Calculated properties

DFT (PBEsol) run on ZrCo6Ge6 in Immm, As substituting for Ge (site 3 of 3), 1 in 12 finished: density of electronic states g(E) within roughly 0.4 eV on either side of the Fermi level = 0.710 states/eV per atom
HSE06+D3(BJ) run on MoVS₃Se in Pmm2, no. 25, neutral Cuᵢ, 24-atom supercell finished: density of electronic states g(E) within roughly 0.4 eV on either side of the Fermi level = 0.293 states/eV per atom
HSE06 hybrid DFT run on Ti₃WGeSi₇ in P2, no. 3, neutral V_{Si} (site 5 of 7), 36-atom supercell finished: density of electronic states g(E) within roughly 0.4 eV on either side of the Fermi level = 0.281 states/eV per atom
rev-vdW-DF2 run on Sc₄Te₃S₉ in Cm, no. 8 finished: density of electronic states g(E) within roughly 0.4 eV on either side of the Fermi level = 0.206 states/eV per atom, mixing energy relative to ScTe₃ and ScS₃ in the Cmcm structure = -49.95 meV/atom
HSE06 hybrid DFT run on BaPt3Cu2 in P6/mmm finished: density of electronic states g(E) within roughly 0.4 eV on either side of the Fermi level = 0.254 states/eV per atom
optB88-vdW run on Ti3Pt in Pm-3n, Ir substituting for Ti, 1 in 24 finished: density of electronic states g(E) within roughly 0.4 eV on either side of the Fermi level = 1.119 states/eV per atom
AM05 run on WPt₂ in Immm, no. 71 finished: density of electronic states g(E) within roughly 0.4 eV on either side of the Fermi level = 0.509 states/eV per atom
r2SCAN+SOC run on Sc4SiTe3 in P2/c finished: density of electronic states g(E) within roughly 0.4 eV on either side of the Fermi level = 0.450 states/eV per atom
r2SCAN+SOC run on Zr₄Se₃Te₅ in Pm, no. 6 finished: density of electronic states g(E) within roughly 0.4 eV on either side of the Fermi level = 0.231 states/eV per atom
DFT (PBEsol) run on Ca₃Au₂AgIn₃ in P31m, no. 157, neutral Au_{In}, 27-atom supercell finished: density of electronic states g(E) within roughly 0.4 eV on either side of the Fermi level = 0.511 states/eV per atom
DFT (PBEsol) run on Ti₃Al₂ in R-3m, no. 166 finished: density of electronic states g(E) within roughly 0.4 eV on either side of the Fermi level = 0.945 states/eV per atom, spin polarization near the Fermi level = -0.40 %, maximum atom-resolved spin moment = 0.387 μ_B
HSE06 hybrid DFT run on Sc₅ZrN₆ in C2/m, no. 12, C_{N} (site 2 of 2), substitution level 1/18 finished: density of electronic states g(E) within roughly 0.4 eV on either side of the Fermi level = 0.083 states/eV per atom
HSE06 hybrid DFT run on La₃Pt₄Zn₄ in C2/m, no. 12, Ni_{Zn}, substitution level 1/12 finished: density of electronic states g(E) within roughly 0.4 eV on either side of the Fermi level = 0.424 states/eV per atom
vdW-DF2 run on CrTiHfN₃ in P3m1, no. 156, neutral V_{Cr}, 24-atom supercell (remark: not the ground state) finished: density of electronic states g(E) within roughly 0.4 eV on either side of the Fermi level = 0.351 states/eV per atom, spin polarization near the Fermi level = -8.65 %, net magnetic moment of the simulation cell (spin only) = 5.732 μ_B, maximum atom-resolved spin moment = 2.256 μ_B
HSE06 hybrid DFT run on Ti2NbPd8 in P-1 finished: density of electronic states g(E) within roughly 0.4 eV on either side of the Fermi level = 0.399 states/eV per atom
r2SCAN+D3(BJ)-ATM+SOC run on WMo₃Ru₁₂ in P-6m2, no. 187, neutral Mo_{Ru} (next to 3 Mo, 8 Ru and 1 W), 48-atom supercell finished: density of electronic states g(E) within roughly 0.4 eV on either side of the Fermi level = 0.940 states/eV per atom